Computed values

Compound & Space group & System & Functional & Remark & Surface energy γ [J/m^2] \\
\hline
FeCo3 & P-3m1 & (10-10) surface, 6.4 Å film & MEAM (force field) & - & 2.0 \\
Ca1 Cl1 Cs2 I3(010) & Immm & 6.0 Å thin film & SevenNet-l3i5 (machine-learned potential) & - & 0.1 \\
Ag2 Al1 Co3(100) & C2/m & 12.2 Å thin film & DFT (PBEsol) & - & 1.9 \\
In2 Se6 Ta3(10-11) & R32 & 15.1 Å thin film & vdW-DF3-opt1 & doubtful: it includes the strain energy of another functional's geometry & 1.0 \\
Al1 Cu4(10-10) & P-3m1 & 9.1 Å thin film & DFT (PBEsol) & - & 1.3 \\
Ge3 Ni1 Pt5(010) & Amm2 & 17.3 Å thin film & WC & doubtful: it includes the strain energy of another functional's geometry & 1.5 \\
Ca8 Y1(001) & I4/mmm & 8.2 Å thin film & DFT-LDA & doubtful: it includes the strain energy of another functional's geometry & 0.5 \\
Hf1 N2 O1 Zr1(100) & I4mm & 8.0 Å thin film & r2SCAN meta-GGA & - & 1.2 \\
SrCl4 & P-1 & (100) surface, 5.1 Å film & PBEsol+D3(BJ) & doubtful: it includes the strain energy of another functional's geometry & 0.2 \\
P1 Pt1 S1(001) & P213 & 5.8 Å thin film & PET-OMat-S (machine-learned potential) & - & 0.1 \\
Nb2Mo3 & R-3m & (10-11) surface, 11.2 Å film & HSEsol & doubtful: it includes the strain energy of another functional's geometry & 3.5 \\
Ir2 Pd1 Si2(100) & P4/mbm & 7.0 Å thin film & HSEsol+SOC & doubtful: it includes the strain energy of another functional's geometry & 2.5 \\
Pt3 Sr2 Zn6(10-10) & P-62m & 13.3 Å thin film & PET-OMat-S (machine-learned potential) & - & 0.7 \\
Cu1 Ga1 La1 Ni1(11-20) & R3m & 4.2 Å thin film & r2SCAN meta-GGA & - & 1.3 \\
Al4 Mg1 Sr1(10-10) & P6/mmm & 16.1 Å thin film & DFT (PBEsol) & - & 1.2 \\
F5 Rb2 Sb1(001) & Cmcm & 16.9 Å thin film & SevenNet-l3i5 (machine-learned potential) & - & 0.2 \\
O4 Pb1 Zr1(110) & I41md & 12.3 Å thin film & HSE06 hybrid DFT & - & 1.1 \\
Ba1 Ir1 P2 Rh1(100) & I-4m2 & 3.9 Å thin film & BLYP & doubtful: it includes the strain energy of another functional's geometry & 0.6 \\
Fe1 Ga1 V1(110) & I4mm & 18.1 Å thin film & HSE03 & doubtful: it includes the strain energy of another functional's geometry & 1.9 \\
Pd5 Rh1(101) & P4/mmm & 8.0 Å thin film & HSE06 hybrid DFT & doubtful: it includes the strain energy of another functional's geometry & 1.7 \\
Al2 As3 Ga1(100) & Pmn21 & 6.0 Å thin film & HSE06 hybrid DFT & - & 0.8 \\
Al2 Hf1 Sc4(0001) & R-3m & 21.8 Å thin film & r2SCAN meta-GGA & - & 1.3 \\
ordered In0.5Ga0.5S(010) & P21/m & 11.0 Å thin film & vdW-DF3-opt1 & doubtful: it includes the strain energy of another functional's geometry & 0.3 \\
C4 Ta2 Ti1 W1(100) & I-4m2 & 8.8 Å thin film & DFT (PBEsol) & - & 1.7 \\
Ir1 Mn1 Ti1 Zn1(110) & F-43m & 6.3 Å thin film & mBEEF & doubtful: it includes the strain energy of another functional's geometry & 1.8 \\
Ge1 Ir1 Mg1(100) & P4/nmm & 8.2 Å thin film & HSE06 hybrid DFT & doubtful: it includes the strain energy of another functional's geometry & 1.4 \\
As1 Cu1 Zn1(0001) & P-3m1 & 7.2 Å thin film & HSE06 hybrid DFT & doubtful: it includes the strain energy of another functional's geometry & 0.5 \\
Au1 Br6 Cs2 Cu1(100) & I4/mmm & 3.8 Å thin film & r2SCAN meta-GGA & - & 0.2 \\
Cr1 Fe1 Si1(110) & F-43m & 9.4 Å thin film & DFT (PBEsol) & - & 3.0 \\
Re3 Ru1(100) & Imm2 & 5.5 Å thin film & r2SCAN meta-GGA & - & 3.5 \\
TiPt & Pnma & (001) surface, 8.2 Å film & EAM (force field) & - & 1.9 \\
Au1 Pt3 Sb8(0001) & R-3 & 7.5 Å thin film & r2SCAN meta-GGA & - & 1.2 \\